Computed values

r2SCAN+U gives O9Ti5 [#83] a maximum magnetic moment on an individual atom of 0.36 Bohr magnetons, a μ_0M of 0.14 T and a min(E_non-FM) − E_FM of 6 meV per magnetic atom.